TaNb (Cmmm) by r²SCAN => elongation of the equilibrium crystal shape 1.01, flatness of the equilibrium crystal shape 1.004, weighted surface energy γ̄ (Wulff shape) 2.47 J/m², formation energy of a 5 nm nanoparticle 0.350 eV atom⁻¹, Wulff shape sphericity Ψ 0.96
LiNpO4 (P21/c) by r²SCAN => elongation of the equilibrium crystal shape 1.28, flatness of the equilibrium crystal shape 1.24, percentage area of the main crystallographic form in the equilibrium habit 44 %, weighted surface energy γ̄ (Wulff shape) 0.506 J/m², formation energy of a 5 nm nanoparticle -2.528 eV atom⁻¹, Wulff shape sphericity Ψ 0.88
BaAgO2 (P4/mmm) by r²SCAN => elongation of the equilibrium crystal shape 1, flatness of the equilibrium crystal shape 1.087, percentage area of the main crystallographic form in the equilibrium habit 43 %, weighted surface energy γ̄ (Wulff shape) 0.80 J/m², formation energy of a 5 nm nanoparticle -1.516 eV atom⁻¹, Wulff shape sphericity Ψ 0.96
silver aluminium telluride (AgAlTe2) (I-42d) by r2SCAN+rVV10 => elongation of the equilibrium crystal shape 1.2, flatness of the equilibrium crystal shape 1, percentage area of the main crystallographic form in the equilibrium habit 36 %, weighted surface energy γ̄ (Wulff shape) 0.46 J/m², formation energy of a 5 nm nanoparticle -0.286 eV atom⁻¹, Wulff shape sphericity Ψ 0.93
BaAg2SnS4 (I-42m) by r2SCAN+rVV10 => elongation of the equilibrium crystal shape 1, flatness of the equilibrium crystal shape 1.06, percentage area of the main crystallographic form in the equilibrium habit 46 %, weighted surface energy γ̄ (Wulff shape) 0.50 J/m², formation energy of a 5 nm nanoparticle -0.823 eV atom⁻¹, Wulff shape sphericity Ψ 0.89
Zr3ON (R-3) by r²SCAN => elongation of the equilibrium crystal shape 1, flatness of the equilibrium crystal shape 1, weighted surface energy γ̄ (Wulff shape) 1.844 J/m², formation energy of a 5 nm nanoparticle -1.743 eV atom⁻¹, Wulff shape sphericity Ψ 0.95
HgSnAs2 (P-4m2) by r2SCAN+rVV10 => elongation of the equilibrium crystal shape 1, flatness of the equilibrium crystal shape 1.59, percentage area of the main crystallographic form in the equilibrium habit 42 %, weighted surface energy γ̄ (Wulff shape) 0.45 J/m², formation energy of a 5 nm nanoparticle 0.094 eV atom⁻¹, Wulff shape sphericity Ψ 0.87
Cs2Zn3S4 (Ibam) by r2SCAN+rVV10 => elongation of the equilibrium crystal shape 1.19, flatness of the equilibrium crystal shape 1.11, weighted surface energy γ̄ (Wulff shape) 0.45 J/m², formation energy of a 5 nm nanoparticle -1.098 eV atom⁻¹, Wulff shape sphericity Ψ 0.93
Nb2B3 (Cmcm) by r²SCAN => elongation of the equilibrium crystal shape 1.02, flatness of the equilibrium crystal shape 1.03, weighted surface energy γ̄ (Wulff shape) 2.66 J/m², formation energy of a 5 nm nanoparticle -0.599 eV atom⁻¹, Wulff shape sphericity Ψ 0.92
TiPd6Bi (P4/mmm) by r2SCAN+rVV10 => elongation of the equilibrium crystal shape 1, flatness of the equilibrium crystal shape 1.23, percentage area of the main crystallographic form in the equilibrium habit 42 %, weighted surface energy γ̄ (Wulff shape) 1.636 J/m², formation energy of a 5 nm nanoparticle -0.242 eV atom⁻¹, Wulff shape sphericity Ψ 0.94
Ti5VC5 (C2/m) by r²SCAN => elongation of the equilibrium crystal shape 1.09, flatness of the equilibrium crystal shape 1.078, percentage area of the main crystallographic form in the equilibrium habit 36 %, weighted surface energy γ̄ (Wulff shape) 1.78 J/m², formation energy of a 5 nm nanoparticle -0.677 eV atom⁻¹, Wulff shape sphericity Ψ 0.80
Mn13Si3 (P4mm) by r²SCAN => elongation of the equilibrium crystal shape 1.02, flatness of the equilibrium crystal shape 1, weighted surface energy γ̄ (Wulff shape) 1.718 J/m², formation energy of a 5 nm nanoparticle 0.019 eV atom⁻¹, Wulff shape sphericity Ψ 0.94